Calculated properties

At the transition-state theory on rev-vdW-DF2//r2SCAN+rVV10 level, the reaction Ru(tmm)(CO)3 → Ru(tmm)(CO)2* + CO (Ru(tmm)(CO)3 = tricarbonyl(trimethylenemethane)ruthenium) at a full inhibitor layer of methanesulfonic acid (bound by MeSO3H + OH* → CH3SO3* + H2O; 0.7 per nm²) on methylated amorphous SiO2 (a model of SiOCH), with 2.8 Si-CH3 and 1.4 OH per nm² (1.45 nm² cell, gas at 10 Pa) (remark: not checked against measurements; one patch of a glass that a learned potential made; the slab may have a lower form; with estimated vibrations) shows an Ea(from adsorbed state, 250 °C) in the Arrhenius rate law of 1.82 eV, a log10(k/s⁻¹) from the adsorbed state at 250 °C of -4.5, a common logarithm of the rate coefficient for the reverse process (per second) at 250 °C of 11.0, an Arrhenius activation energy for product desorption into the gas phase at 250 °C of 0.16 eV, a lg(k_des/s⁻¹) for gaseous product desorption, T = 250 °C of 12.4 and a log10 of the reactive sticking probability at 250 °C of -19.2.